Calculated properties

## Ir2ScTi (P4/mmm)
r²SCAN results
remark: metallic, and in good metals electrons carry most of the heat
bulk over shear modulus: 2.19
longitudinal sound speed: 5.06 km/s
transverse sound speed: 2.70 km/s
mean sound speed: 3.01 km/s
Debye temperature: 358 K
minimum lattice thermal conductivity: 0.92 W/(m K)

## CoRuSc (Imma)
r²SCAN results
remark: metallic, and in good metals electrons carry most of the heat
bulk over shear modulus: 2.97
longitudinal sound speed: 5.52 km/s
transverse sound speed: 2.66 km/s
mean sound speed: 2.99 km/s
Debye temperature: 360 K
minimum lattice thermal conductivity: 0.99 W/(m K)

## Co2Ga5Hf (I4/mmm)
r²SCAN results
remark: metallic, and in good metals electrons carry most of the heat
bulk over shear modulus: 1.70
longitudinal sound speed: 5.00 km/s
transverse sound speed: 2.87 km/s
mean sound speed: 3.19 km/s
Debye temperature: 392 K
minimum lattice thermal conductivity: 1.0 W/(m K)

## hexagonal F6GeK2 (P6_3mc)
r²SCAN results
bulk over shear modulus: 1.88
longitudinal sound speed: 3.80 km/s
transverse sound speed: 2.12 km/s
mean sound speed: 2.36 km/s
Debye temperature: 289 K
minimum lattice thermal conductivity: 0.75 W/(m K)